First-principles data

formula  case  theory  remark  result
bare (100)-oriented germanium surface with asymmetric dimers in a primitive (2×2) pattern  surface Ge atom (bonded to 3 Ge, and to N of the adsorbate; 0.4 Å below the adsorbate-free surface's top heavy atom) beside the adsorbed product of the step Ta(NMe2)5 → Ta(NMe2)4* + NMe2*, at a coverage of 0.78/nm²  r2SCAN on r2SCAN+rVV10 geometries  the product may have lower forms  atoms-in-molecules (AIM) charge on Ge in the ground state 0.50 e; Bader charge of Ge with the core hole (hole charge included) 0.28 e
Si₀.₅Ge₀.₅(100) with every Si–Ge dimer saturated by OH (on Si) and H (on Ge), adjacent dimers in a row oppositely oriented  surface Ge atom (bonded to H, Si and Ge, and to Mo of the adsorbate; 1.4 Å below the adsorbate-free surface's top heavy atom) beside reacted MoF6 (split into F5Mo (on Ge) and F (on Si)), at a coverage of 0.82/nm²  r2SCAN on r2SCAN+rVV10 geometries  one random arrangement of the alloy; other products may be lower  atoms-in-molecules (AIM) charge on Ge in the ground state 0.29 e